At the DFT (r2SCAN) level, a Zn atom (bonded to 4 O; 3.66 Å from the defect) at an O vacancy holding one H (charge +1; as H on metal; the missing O was bonded to 3 In and 1 Ga; nearest metals In at 2.2 Å, Ga at 2.3 Å, In at 2.3 Å, In at 2.7 Å and Ga at 3.6 Å) in amorphous-phase InGaZnO4 (remark: not checked against measurements; a learned potential made the glass; without the cell's charged background, about 0.2 eV higher per unit of positive charge; with the core hole its sign may differ) shows an initial-state zinc 1s core-electron binding energy minus its mean value in the film without defects of 0.33 eV and an initial-state zinc 1s core-electron binding energy minus that of the same atom without the defect of 0.11 eV.